Simulation summary

| Compound | Symmetry | Theory | Remark | Result |
|---|---|---|---|---|
| Ba2Sr4Bi3F2 | I4/mmm | r2SCAN+rVV10 | - | minimum strontium–fluorine bond distance d_min 2.58 Å; minimum barium–fluorine bond distance d_min 3.03 Å; minimum strontium–bismuth bond distance d_min 3.40 Å |
| Zr2PtAl | Amm2 | DFT-r2SCAN | - | principal EFG component V_zz at the Al site 2.37 ×10²¹ V/m²; η of the EFG at Al 0.24; abs(C_Q) for Al 8.40 MHz; max. NQR freq. (Al) 2.49 MHz |
| FrRbTeF6 | P3 | r2SCAN+SOC | - | E_g (r2SCAN+SOC) 4.99 eV |
| Ti6CON | P42nm | DFT-r2SCAN | - | ħω_p (intraband, unscreened) 3.17 eV; lowest principal unscreened plasma frequency 2.49 eV; lowest plasmon energy 14.95 eV; α_s (opaque sample) 47 %; daylight transmittance of a 10 nm film 24 %; width of the hyperbolic region 0.00 eV |
| Sc4Ru3Sn | R-3m | DFT-r2SCAN | - | calculated bandgap 0.0 eV |
| CrCo5Al4 | P4/mmm | DFT-r2SCAN | metallic, and in good metals electrons carry most of the heat | bulk modulus divided by modulus of rigidity 1.59; longitudinal acoustic velocity 7.38 km s⁻¹; v_t 4.32 km s⁻¹; average sound velocity 4.79 km s⁻¹; T_D 634 K; minimum lattice thermal conductivity 1.8 W/m-K |
| SrLaIn6 | P4/mmm | DFT-r2SCAN | - | average Bader volume of Sr 19.1 Å3; average Bader volume of La 24.1 Å3; average Bader volume of In 29.5 Å3 |
| Y4Pd2Zn5 | P2/m | DFT-r2SCAN | - | formation energy from the elements -0.5 eV atom⁻¹ |
| SrCa5P4 | C2/m | r2SCAN+rVV10 | - | hull distance 85 meV/atom; E_coh per atom 3.98 eV atom⁻¹; crystal density 2.52 g/cc |
| Sc3Zr3FeSb2 | P-62m | DFT-r2SCAN | - | reflectance at 450 nm 43 %; reflectance at 550 nm 43 %; reflectance at 633 nm 51 %; reflectance at 650 nm 51 % |
| KGaP4O12 | C2/m | r2SCAN shifted to the HSE06 gap | - | n(589 nm) at 38° from the a axis 1.53; RI at 589 nm (along b) 1.53; index of refraction at 589 nm for light polarized 27° from the c-axis 1.54 |
| V3Rh2 | I4/mmm | DFT-r2SCAN | - | CIELAB lightness L* 84; a* 1; CIE b* 2; colour coordinate C* (CIELAB) 2 |